{"formula": "a-SiO₂ slab with 4.1 surface OH per nm²", "case": "reaction Ru(tmm)(CO)3 → Ru(tmm)(CO)2* + CO (Ru(tmm)(CO)3 = tricarbonyl(trimethylenemethane)ruthenium) at a full inhibitor layer of (tert-butyl)(dimethylamino)dimethylsilane (bound by SiMe2(tBu)(NMe2) + H* → SiC6H15* + C2H7N; 2.1 per nm²), A = 1.45 nm², P = 10 Pa", "xc": "transition-state theory on rev-vdW-DF2//r²SCAN+rVV10", "remark": "not checked against measurements; from a constrained structure, not a true saddle; one patch of a glass that a learned potential made; the slab has a lower form; with estimated vibrations", "Arrhenius activation energy at 250 °C, relative to the adsorbed state [eV]": 2.22, "lg(k/s⁻¹) for the reaction starting from the adsorbed state, 250 °C": -9.4, "log10 of the reaction probability per impingement at T = 250 °C": -22.8}